A P atom occupying a C lattice site (P_C) (site 2 of 3) in trigonal HfTa₂C₃ [P3̄m1] (5.56% P doping) was studied in DFT-PBE, where its N(E) within ~0.4 eV of E_F equals 0.277 states/eV per atom. the (110) zinc-blende tin monocarbide surface (film thickness: 10.8 Å, termination: H) was studied in DFT-r2SCAN, where its CBM depth below vacuum equals 2.74 eV. the (112̄0) trigonal NiAgIn surface [P3m1] (d_slab = 8.9 Å) was studied in DFT-r2SCAN, where its mean distance to the closest neighbouring atom equals 2.639 angstrom, its slab thickness between the outermost nuclei equals 7.790 angstrom and its smallest interatomic separation equals 2.545 angstrom. In2ScGaAl4O12 [P1] was studied in DFT (LDA) (remark: doubtful: it includes the strain energy of another functional's geometry), where its mixing energy relative to InGaAl₂O₆ and InScAl₂O₆ in the Cm structure equals 5.504 meV/atom.